HSE06+D3 predicts that SeS (selenium monosulfide) (P3221) has a position of the strongest Raman peak above 50 cm⁻¹ (HSE06) of 372 cm^-1, a dS/dΩ of the strongest Raman line with ω > 50 cm⁻¹ (HSE06) of 4910.4 10⁻⁹ per cm and steradian, a HSE06 differential Raman cross section per unit volume summed over all non-LO lines above 50 cm⁻¹ of 8914.5 10⁻⁹ per cm and steradian, an integrated intensity of the strongest Raman mode normalized to the total spectral area, calculated with HSE06 of 55 % and a highest Γ-point phonon frequency without LO–TO splitting (HSE06) of 381 cm^-1.
derived from HSE06, and from the study of doping limits (r2SCAN+rVV10, against HSE06's band edges) gives Ag1 Ga5 Se8 (P1) an energy span from the hole-doping limit to the electron-doping limit of 1.22 eV.
r2SCAN predicts that Ir3PdSb4 (P63/mmc) has a calculated band gap of 0.00 eV.
r2SCAN+rVV10 predicts that Nb2 S6 Ti1 (P3m1) has a G-modulus of 30 GPa and an E-modulus of 74 GPa.